Computed values

hcp Sc (P63/mmc)
functional: LDA
remark: doubtful
mean Fermi speed: 2.443 10⁵ m/s

orthorhombic Al$_4$P$_2$AsSb (Pmm2), [010] axis strained by +2%, remaining dimensions unchanged
functional: PBEsol0
calculated bandgap energy: 1.8 eV

S1 Se1 Te1 Zn3 (P3m1)
functional: PBEsol
a: 4.022 angstrom
length of lattice vector c: 19.75 angstrom
crystallographic density D$_x$: 5.220 g cm⁻³
average nearest-neighbor distance: 2.427 angstrom

rock-salt SrSe (Fm-3m)
functional: r²SCAN
melting temperature T$_m$: 2468 K
experimental value: melting point = 1873 K (phase diagram)

TaNbO4 (Cmmm)
functional: SevenNet-0 (machine-learned potential)
remark: without LO-TO splitting
top zone-centre optical mode: 601 cm^-1

MnPt6Ni5 (P4/mmm)
functional: PBE
net magnetic moment μ: 0.8 μB per atom

monoclinic Ti$_3$MoSi$_2$C$_6$ (C2), +2% equibiaxial strain in (001)
functional: r²SCAN
V/N: 12 Å^3/atom

AuSbO2 (R-3m), at 2.5 GPa
functional: PBEsol
V/N: 17 Å^3/atom